First-principles data

alpha-quartz SiO2 in P3221, Ir on Si's site, net spin 2 μB at charge +1 and 3 μB at charge 0, in a metastable form at charge +1 by HISS (remark: such barriers missed their lab check, and real ones can be far lower) -> nonradiative hole capture barrier in the Marcus approximation, charge state 0 before capture 0.12 eV
monoclinic ZrO₂ in P2₁/c, Hf_Zr, charge 0, atom: Zr with 7 O at 2.05 to 2.28 Å, 3.9 Å from the defect by HSE06 ΔSCF on r²SCAN geometries (remark: such values missed their lab check, which had only other elements) -> Zr 3d core-level shift relative to the perfect crystal -0.01 eV
atomic N adsorbed on Si-terminated tetragonal WSi2(112) by rev-vdW-DF2 -> nearest-neighbour N_ads–Si_surf distance 1.73 angstrom, nearest-neighbour N_ads–W_surf distance 2.16 angstrom
Cu2 cluster on a (0001)-oriented α-Al₂O₃ substrate fluorinated to a surface density of 15.3 bridging F/nm², no reaction with the surface by r²SCAN+rVV10 (remark: this method missed its lab check) -> energy of the heaped or upright form less the flat-lying form -0.16 eV
amorphous In-Zn-O with In:Zn = 2:1, O atom (bonded to 2 In and 1 Zn; 3.98 Å from the defect) at an O vacancy holding one H (charge -1; as H on metal; the missing O was bonded to 3 In; nearest metals In at 1.5 Å, In at 2.1 Å, In at 2.4 Å, Zn at 2.4 Å and In at 3.6 Å) by LAK on r²SCAN geometries (remark: such values missed their lab check; a learned potential made the glass; it may ionize in a larger cell; metals trap two of the electrons, and in HSE06 such forms are almost never as stable as charge +1; includes a lasting rearrangement of the glass) -> nuclear quadrupole coupling constant C_Q of ¹⁷O -3.55 MHz
C-type Sc₂O₃, N_O, most stable configuration of each charge state by DD-r²SCAN (remark: not checked against measurements) -> defect relaxation volume in charge state +2 at EF = E_VBM 5.2 Å3, relaxation volume for q = +2, EF at the CBM 7.8 Å3
the aqueous cleavage of the Si-C bond of SiF-CH2 at a corner of the cage Si4(CH2)6, whose other corners bear H (a cluster model of SiC) by OH⁻, 3 further explicit waters, etchant at 1 mol/L, associative path by LC-ωPBE-D3(BJ)/SMD//B3LYP-D4 (remark: this method missed its lab check) -> relative Gibbs energy of the pre-reactive complex (25 °C, separated reactants as zero) 36.4 kJ/mol, Gibbs free energy change at 25 °C from the separated reactants to transition state 1 (Si-O bond-forming step) 91.4 kJ/mol, Gibbs free energy change for forming the intermediate adduct from the separated reactants at 25 °C 66.1 kJ/mol, Gibbs free energy of TS2 (Si–C bond cleavage with H transfer) relative to the separated reactants at 25 °C 136.7 kJ/mol, free energy of the product complex with respect to the isolated reactants at 25 °C -68.8 kJ/mol
diamond-cubic Ge, Va_Ge-Va_Ge, at the measured lattice, charge -1, spin 1/2, about Cs symmetry, nucleus: Ge with 3 Ge at 2.48 to 2.50 Å, with the most spin, mean of 2 alike by PBEsol on HSE06 geometries (remark: this charge is never the stable one; another electronic state than HSE06's; may be spin-contaminated) -> net spin within the atom's Voronoi cell 0.103 electrons
the reaction SiHCH2CHCH2* → CH2CHCH2* + SiH* on Ni-terminated δ-Ni2Si(100) (axes b < a < c) by optB88-vdW//rev-vdW-DF2 (remark: not checked against measurements) -> surface reaction energy ΔE, each adsorbate in its own cell 0.07 eV
amorphous In-Zn-O with In:Zn = 5:1, In atom (neighbours O at 2.03, 2.04, 2.15 and 2.17 Å; nearest metal In at 3.07 Å; 2.57 Å from the defect) at an O vacancy (charge +1; the missing O was bonded to 2 In and 1 Zn; nearest metals In at 1.6 Å, Zn at 2.1 Å, In at 2.5 Å, In at 2.6 Å and Zn at 2.7 Å) by HSE06 on r²SCAN geometries (remark: not checked against measurements; a learned potential made the glass; it may ionize in a larger cell; this method's Ga and In couplings were 30 to 70% too small in two measured radicals; the isotropic part lacks core polarization; this form is never the stable one in HSE06) -> isotropic ¹¹⁵In HFCC 386 MHz, smallest-magnitude eigenvalue of the In-115 hyperfine matrix 367 MHz, ¹¹⁵In A-tensor principal value (middle by absolute value) 373 MHz, largest-magnitude eigenvalue of the In-115 hyperfine matrix 417 MHz
fcc Ir(111) / ~5 Å melt-quenched TaN / fcc Ir(111) junction, lowest-energy of 3 small supercells, listed bottom upward, close-packed rows parallel, leads in a twin relation by r2SCAN (remark: a learned potential made the glass) -> mean net Bader charge on interlayer N -1.57 e, mean net Bader charge on interlayer Ta 2.12 e
β-SiC, Inᵢ, in the lowest-lying minimum on its diffusion path by HSE06 (remark: not checked against measurements) -> lowest of the three principal elastic dipole components, charge +3, Fermi level pinned to the VBM (positive = lattice dilation) 21.5 eV, elastic dipole tensor, middle principal component, q = +3, EF at VBM, positive if the defect expands the lattice 27.7 eV, largest principal value of the elastic dipole tensor in charge state +3 with the Fermi level at the VBM (positive for lattice expansion) 29.5 eV
Ga₂O₃ in C2/m, beta gallium oxide type, a longest, b shortest, beta = 104 deg, shear loading on (100) parallel to [011], all other strains free to relax by r2SCAN -> bond distance r_Ga–O (bond with the largest elongation, shear strain 0%) 2.016 angstrom, bond distance r_Ga–O (bond with the largest elongation, shear strain 1.4%) 2.016 angstrom, bond distance r_Ga–O (bond with the largest elongation, shear strain 3.5%) 2.017 angstrom, bond distance r_Ga–O (bond with the largest elongation, shear strain 7%) 2.024 angstrom, bond distance r_Ga–O (bond with the largest elongation, shear strain 10.5%) 2.038 angstrom, bond distance r_Ga–O (bond with the largest elongation, shear strain 14%) 2.063 angstrom
amorphous In-Ga-Zn oxide (In:Ga:Zn = 4:2:3), O atom (neighbours Zn at 1.97 Å (which has 4 O), Zn at 1.98 Å (4 O), In at 2.14 Å (5 O), In at 2.22 Å (5 O); 2.64 Å from the defect) at interstitial H (charge 0; as H on metal; nearest metals Zn at 1.7 Å, In at 2.4 Å, Zn at 3.0 Å, In at 3.2 Å and Zn at 3.2 Å) by r2SCAN (remark: a learned potential made the glass; the structure isn't a minimum in HSE06; this form is never the stable one in HSE06) -> isotropic ¹⁷O hyperfine constant a_iso -20.2 MHz, smallest-magnitude ¹⁷O A-tensor principal component -7.7 MHz, ¹⁷O hyperfine principal value (intermediate in magnitude) -7.9 MHz, principal ¹⁷O hyperfine coupling constant of largest magnitude -45.0 MHz
gaseous Se(SMe)2, name: bis(methanethiolato)selenium by ωB97X-D3(BJ) -> ZPVE 2.164 eV
amorphous In-Ga-Zn-O (In:Ga:Zn = 3:1:2), O atom (bonded to 3 In and 1 Zn; 3.09 Å from the defect) at interstitial H (charge -1; as H on metal; nearest metals Ga at 1.6 Å, In at 2.2 Å, Zn at 3.2 Å, Zn at 3.3 Å and Zn at 3.3 Å) by LAK on r²SCAN geometries (remark: such values missed their lab check; a learned potential made the glass; usually not the lowest form at this charge; the sign means little, as η is near 1) -> nuclear quadrupole coupling constant C_Q of ¹⁷O 1.54 MHz
layered hexagonal phase of GaN containing calcium at 8.33% and titanium at 8.33% of the cation sites, constrained to stay flat, σ = 0, single SQS configuration, Ga₄₀Ca₄Ti₄N₄₈ by LDA (remark: not checked against measurements) -> a 3.356 angstrom, c 4.573 angstrom
HfB2 in P6/mmm, Cu migration by the vacancy mechanism, on Hf's site, paired with a vacancy of Hf by optB86b-vdW on r²SCAN geometries (remark: not checked against measurements; an upper bound; activation energies built on it missed their lab check) -> in-plane migration barrier, (001) plane 4.45 eV, upper bound on the migration barrier for three-dimensional diffusion 8.61 eV, maximum saddle-point energy of the dopant-moving jumps, with the lowest dopant–vacancy pair as zero 0.16 eV
B in place of Al at the 180° domain wall on (21-30) in wurtzite AlN, an IDB* with a kink every 2½ cells, whose step moves those kinks, charge 0, one defect per 82 Å² of wall by r²SCAN on r²SCAN+rVV10 geometries (remark: not checked against measurements) -> Eb (wall step through the defect, easier direction) 0.707 eV, barrier to the wall stepping through the defect in the less favorable direction 0.711 eV, maximum cumulative energy rise as the domain wall passes the defect, easier direction 1.251 eV, overall DW propagation barrier across the defect site (harder direction) 1.251 eV, intrinsic domain-wall motion barrier (no defect) for the same wall area 1.027 eV
clean Cu(111) surface, C atom (bonded to H and 2 C; one of 5 alike) of intact adsorbed PhSH, surface coverage 1.14 nm⁻² by r²SCAN+rVV10 -> d(C–H) 1.08 angstrom, bonded C–C distance 1.39 angstrom, height relative to the topmost heavy atom of the surface before adsorption 3.0 angstrom
Sc–I pair (neutral atoms, isolated), lowest potential curve found, separated-atom asymptote set to zero by scalar-relativistic CCSD(T) (remark: not checked against measurements) -> interatomic potential energy U(r) at r = 1.3 Å 59.31 eV, interatomic potential energy U(r) at r = 1.4 Å 41.24 eV, interatomic potential energy U(r) at r = 1.5 Å 28.21 eV, interatomic potential energy U(r) at r = 1.6 Å 18.50 eV, interatomic potential energy U(r) at r = 1.8 Å 6.801 eV, interatomic potential energy U(r) at r = 2 Å 0.975 eV
Ir(100) slab with a single Mg-for-Ir substitution at 1.8 Å depth by rev-vdW-DF2 (remark: the real surface reconstructs, unlike this one) -> height of Mg relative to the top atomic plane of the clean surface -1.88 angstrom, Mg displacement from the ideal lattice site 0.06 angstrom, nearest-neighbor Mg–Ir distance 2.67 angstrom, net Bader charge of Mg 1.55 e, maximum displacement of the host atoms 0.04 angstrom
interstitial O at the metastable form of the coincidence interface of Al3Sc(111) with N-terminated wurtzite AlN(000-1), one solute atom per 1.16 nm², matched at 4:13 surface cells, rotated by 13.9°, AlN strained by 3.2% and 3.2% by RPBE (remark: not checked against measurements; an idealized interface, with no sites tried inside the AlN; the clean interface may be only metastable) -> segregation energy of the most favorable segregation site, with respect to an interstitial site in bulk Al₃Sc (negative for binding) -1.89 eV
H transfer from adsorbed Cp to the Hf/N-terminated HfN(100) surface to form cyclo[CCHCHCHCH]* and H* by harmonic transition-state theory on RPBE//rev-vdW-DF2 (remark: the program warned about an electronic state) -> log₁₀ of the forward rate constant kf (s⁻¹) at 200 °C -3.2, log₁₀ of the forward rate constant kf (s⁻¹) at 300 °C -0.5, log₁₀ of the forward rate constant kf (s⁻¹) at 400 °C 1.3, log10(k_rev/s⁻¹) at 300 °C, per site at unit coverages 1.2